- thorium oxyselenide (ThOSe) (P4/nmm), temperature: 300: r²SCAN+rVV10 lattice thermal conductivity in its best direction at 300 K by the Boltzmann equation in r2SCAN 9.61 W/(m K), mean lattice thermal conductivity with one isotope of each element at 300 K by the Boltzmann equation in r2SCAN 8.30 W/(m K), share of the heat-carrying phonons' scattering that is by four-phonon collisions at 300 K by the Boltzmann equation in r2SCAN 4.7 %, free path beyond which half of the heat is carried at 300 K by the Boltzmann equation in r2SCAN 20.6 nm, lattice thermal conductivity along a at 300 K by the Boltzmann equation in r2SCAN 9.61 W/(m K), lattice thermal conductivity along b at 300 K by the Boltzmann equation in r2SCAN 9.61 W/(m K)
- rubidium metaphosphate (RbPO3) (P-421c), temperature: 300: DFT-r2SCAN lattice thermal conductivity in its best direction at 300 K by the Boltzmann equation in r2SCAN 0.59 W/(m K), mean lattice thermal conductivity with one isotope of each element at 300 K by the Boltzmann equation in r2SCAN 0.55 W/(m K), share of the heat-carrying phonons' scattering that is by four-phonon collisions at 300 K by the Boltzmann equation in r2SCAN 26.0 %, free path beyond which half of the heat is carried at 300 K by the Boltzmann equation in r2SCAN 5.6 nm, lattice thermal conductivity along a at 300 K by the Boltzmann equation in r2SCAN 0.59 W/(m K), lattice thermal conductivity along b at 300 K by the Boltzmann equation in r2SCAN 0.59 W/(m K)
- wurtzite aluminum antimonide, temperature: 300: DFT-r2SCAN lattice thermal conductivity in its best direction at 300 K by the Boltzmann equation in r2SCAN 51.43 W/(m K), mean lattice thermal conductivity with one isotope of each element at 300 K by the Boltzmann equation in r2SCAN 53.02 W/(m K), share of the heat-carrying phonons' scattering that is by four-phonon collisions at 300 K by the Boltzmann equation in r2SCAN 24.6 %, free path beyond which half of the heat is carried at 300 K by the Boltzmann equation in r2SCAN 278.7 nm, lattice thermal conductivity along a at 300 K by the Boltzmann equation in r2SCAN 51.43 W/(m K), lattice thermal conductivity along b at 300 K by the Boltzmann equation in r2SCAN 51.43 W/(m K); vs measured: AlSb (F-43m): thermal conductivity 0.6 W/(cm K) (298 K, lattice part)
- erbium tantalate (ErTaO4) (P2/c), temperature: 300: DFT-r2SCAN lattice thermal conductivity in its best direction at 300 K by the Boltzmann equation in r2SCAN 8.34 W/(m K), mean lattice thermal conductivity with one isotope of each element at 300 K by the Boltzmann equation in r2SCAN 6.53 W/(m K), share of the heat-carrying phonons' scattering that is by four-phonon collisions at 300 K by the Boltzmann equation in r2SCAN 4.7 %, free path beyond which half of the heat is carried at 300 K by the Boltzmann equation in r2SCAN 24.7 nm, lattice thermal conductivity along a at 300 K by the Boltzmann equation in r2SCAN 7.51 W/(m K), lattice thermal conductivity along b at 300 K by the Boltzmann equation in r2SCAN 4.45 W/(m K)
- PbK4Ge3 (P-4b2): DFT-r2SCAN lattice thermal conductivity in its best direction at 300 K by the Boltzmann equation in r2SCAN 0.27 W/(m K)
- WTa2EuS6 (P-6), temperature: 300: DFT-r2SCAN (remark: without scattering by spins) lattice thermal conductivity in its best direction at 300 K by the Boltzmann equation in r2SCAN 17.11 W/(m K), mean lattice thermal conductivity with one isotope of each element at 300 K by the Boltzmann equation in r2SCAN 13.09 W/(m K), lattice thermal conductivity along a at 300 K by the Boltzmann equation in r2SCAN 17.11 W/(m K), lattice thermal conductivity along b at 300 K by the Boltzmann equation in r2SCAN 17.11 W/(m K), lattice thermal conductivity along c at 300 K by the Boltzmann equation in r2SCAN 4.09 W/(m K)
- ScBiSe3 (P21/m): r²SCAN+rVV10 lattice thermal conductivity in its best direction at 300 K by the Boltzmann equation in r2SCAN 2.86 W/(m K)
- GaSi4C4N (R3m), temperature: 300: DFT-r2SCAN lattice thermal conductivity in its best direction at 300 K by the Boltzmann equation in r2SCAN 216.39 W/(m K), mean lattice thermal conductivity with one isotope of each element at 300 K by the Boltzmann equation in r2SCAN 187.43 W/(m K), share of the heat-carrying phonons' scattering that is by four-phonon collisions at 300 K by the Boltzmann equation in r2SCAN 1.6 %, free path beyond which half of the heat is carried at 300 K by the Boltzmann equation in r2SCAN 264.1 nm, lattice thermal conductivity along a at 300 K by the Boltzmann equation in r2SCAN 216.39 W/(m K), lattice thermal conductivity along b at 300 K by the Boltzmann equation in r2SCAN 216.39 W/(m K)
- GaHgCsSe3 (C2/c), temperature: 300: DFT-r2SCAN lattice thermal conductivity in its best direction at 300 K by the Boltzmann equation in r2SCAN 0.64 W/(m K), mean lattice thermal conductivity with one isotope of each element at 300 K by the Boltzmann equation in r2SCAN 0.52 W/(m K), share of the heat-carrying phonons' scattering that is by four-phonon collisions at 300 K by the Boltzmann equation in r2SCAN 18.1 %, free path beyond which half of the heat is carried at 300 K by the Boltzmann equation in r2SCAN 11.6 nm, lattice thermal conductivity along a at 300 K by the Boltzmann equation in r2SCAN 0.64 W/(m K), lattice thermal conductivity along b at 300 K by the Boltzmann equation in r2SCAN 0.64 W/(m K)
- Ge3AsP3 (Pnma), temperature: 300: DFT-r2SCAN lattice thermal conductivity in its best direction at 300 K by the Boltzmann equation in r2SCAN 37.99 W/(m K), mean lattice thermal conductivity with one isotope of each element at 300 K by the Boltzmann equation in r2SCAN 18.46 W/(m K), share of the heat-carrying phonons' scattering that is by four-phonon collisions at 300 K by the Boltzmann equation in r2SCAN 8.2 %, free path beyond which half of the heat is carried at 300 K by the Boltzmann equation in r2SCAN 110.3 nm, lattice thermal conductivity along a at 300 K by the Boltzmann equation in r2SCAN 3.37 W/(m K), lattice thermal conductivity along b at 300 K by the Boltzmann equation in r2SCAN 8.21 W/(m K)
- VCuLi2Se2S2 (Pmm2): DFT-r2SCAN lattice thermal conductivity in its best direction at 300 K by the Boltzmann equation in r2SCAN 8.83 W/(m K)
- Zr4O5N2 (I4cm): DFT-r2SCAN lattice thermal conductivity in its best direction at 300 K by the Boltzmann equation in r2SCAN 7.09 W/(m K)